Simulation summary

With r²SCAN+rVV10, we obtain for IL-type (ilmenite) DyAlO3 (zero applied stress) (remark: not checked against measurements; the ilmenite-type cell's phonons weren't tested) a relative phase energy E − E(perovskite) of 1032.7 meV per formula unit. With r²SCAN+rVV10, we obtain for IL-type (ilmenite) CdTiO3 (zero applied stress) (remark: not checked against measurements; the ilmenite-type cell's phonons weren't tested) a relative phase energy E − E(perovskite) of -80.5 meV per formula unit. With HSE06 on r²SCAN+rVV10 geometries, we obtain for IL-type (ilmenite) BaSnO3 (zero applied stress) (remark: not checked against measurements; the ilmenite-type cell's phonons weren't tested) a relative phase energy E − E(perovskite) of 448.6 meV per formula unit. With LDA, we obtain for PbHfO3 (defect pyrochlore) (zero applied stress) (remark: not checked against measurements; the defect-pyrochlore cell's phonons weren't tested) a relative phase energy E − E(perovskite) of 665.3 meV per formula unit. Calculations on IL-type (ilmenite) NdScO3 (zero applied stress) with LDA (remark: not checked against measurements; the ilmenite-type cell's phonons weren't tested) yield a relative phase energy E − E(perovskite) of 648.3 meV per formula unit. Calculations on IL-type (ilmenite) KTaO3 (zero applied stress) with LDA (remark: not checked against measurements; the ilmenite-type cell's phonons weren't tested) yield a relative phase energy E − E(perovskite) of 383.5 meV per formula unit. Calculations on hexagonal 4H-LaYbO3 (zero applied stress) with HSE06 on r²SCAN+rVV10 geometries (remark: not checked against measurements; the 4H hexagonal cell is probably only metastable; the 4H hexagonal cell's phonons weren't tested) yield a relative phase energy E − E(perovskite) of 561.8 meV per formula unit. Calculations on SrGeO3 (defect pyrochlore) (zero applied stress) with GGA-PBEsol (remark: not checked against measurements; the defect-pyrochlore cell's phonons weren't tested) yield a relative phase energy E − E(perovskite) of 1348.4 meV per formula unit.